compound & symmetry & case & functional & remark & energy relative to the P63mc order [meV/atom] \\
\hline
trigonal TiSiC2 & No. 156 & P3m1-ordered, unlike-pair fraction 25% & revPBE & doubtful: it includes the strain energy of another functional's geometry & -35.13 \\
Ga2AlN3 & P3m1 & P3m1 order with 17% unlike pairs & PBE & doubtful: it includes the strain energy of another functional's geometry & -0.943 \\